Simulation summary

At the GGA-PBEsol level, a (111) surface slab of W (approximately 7 Å thick) shows a D(E) averaged from about 0.2 eV below to about 0.2 eV above E_F of 0.917 states/eV per atom.
At the optB86b-vdW level, tetragonal Cu₂STe [P4mm, No. 99] shows a D(E) averaged from about 0.2 eV below to about 0.2 eV above E_F of 0.593 states/eV per atom and an average electron speed at the Fermi level of 4.540 10⁵ m/s.
According to AM05, the orthorhombic Si₂Zr (001) surface [Cmcm, No. 63] (5.5 Å thick) has a D(E) averaged from about 0.2 eV below to about 0.2 eV above E_F of 0.499 states/eV per atom.
According to r²SCAN, hexagonal AlTi [P6̄m2, No. 187] has a D(E) averaged from about 0.2 eV below to about 0.2 eV above E_F of 1.143 states/eV per atom and an average electron speed at the Fermi level of 3.198 10⁵ m/s.
According to GGA-PBEsol, the (11-20) surface of TiNbC [P3m1] (4.6 Å film) has a D(E) averaged from about 0.2 eV below to about 0.2 eV above E_F of 0.679 states/eV per atom.
At the LDA level, an isolated sheet of rhombohedral CdS₃Sn [R3m, No. 160] (3L) shows a D(E) averaged from about 0.2 eV below to about 0.2 eV above E_F of 0.269 states/eV per atom.
According to GGA-PBE, an isolated sheet of trigonal AsIRh [P3m1, No. 156] (2L) has a D(E) averaged from about 0.2 eV below to about 0.2 eV above E_F of 0.583 states/eV per atom.
According to GGA-PBEsol, a (100) surface slab of Al₃Ta (roughly 8 Å in thickness, outermost Al sites occupied by Cu) has a D(E) averaged from about 0.2 eV below to about 0.2 eV above E_F of 0.941 states/eV per atom.